Crystal; Space group; Theory; Magnetization M [μB per atom]
Nb₃Co₄B₇; Cmcm, No. 63; DFT-PBE; 0.0